Computed values

formula  space group  system  theory  E_vac − EF [eV]
TiOBr  Pmmn, no. 59  isolated sheet, 2 layers  vdW-DF-C09  4.67
WP  -  (100)-oriented slab, about 8 Å thick  RPBE  4.81
trigonal BaSi2(11-20) surface  -  10.2 Å film  RPBE  2.93
Ta2AsP(11-20) surface  P-6m2, no. 187  10.0 Å film  r2SCAN  4.35